Calculated properties

H at an interstitial site (Hᵢ) in beta-Si₃N₄ (space group P6₃/m) (charge 0, spin 1/2, about C3h symmetry, nucleus: N with 3 Si at 1.74 Å, 2.44 Å from the atom with the most spin, mean of 3 alike) was studied in HSE (remark: this charge is never the stable one), where its isotropic ¹⁴N hyperfine coupling a equals 5.01 MHz, its axial ¹⁴N hyperfine coupling b (A∥ = a + 2b) equals 2.66 MHz, its quadrupole coupling eQVzz/h of ¹⁴N equals -2.31 MHz, its field-gradient asymmetry η equals 0.08, its net spin on the atom (in its Voronoi cell) equals 0.042 electrons and its net s spin on the atom (in its PAW sphere) equals 0.002 electrons.